Calculated properties

| formula | space group | system | functional | remark | ¹¹⁵In isotropic hyperfine constant [MHz] | anisotropic ¹¹⁵In hyperfine interaction constant b (A∥ = a + 2b) [MHz] |
|---|---|---|---|---|---|---|
| cubic In2O3 | - | substitutional Mg impurity at the In site, charge +1, spin 1, on the In site with 6 O at a mean 2.19 Å, about C1 symmetry, nucleus: In with 5 O at 2.09 to 2.20 Å, 3.7 Å from the atom with the most spin | hybrid DFT (HSE06) | a lower, rearranged state exists; the isotropic part lacks core polarization | -84.3 | 0.61 |
| InGaZnO4 | P2/m | substitutional Hf impurity at the In site next to interstitial O, Ga and Zn ordered in rows, charge +2, spin 1/2, on the In site with 6 O at a mean 2.19 Å, about Cs symmetry, nucleus: In with 6 O at 2.16 to 2.24 Å, 4.76 Å from the atom with the most spin | hybrid DFT (HSE06) | the isotropic part lacks core polarization | -7.39 | 0.17 |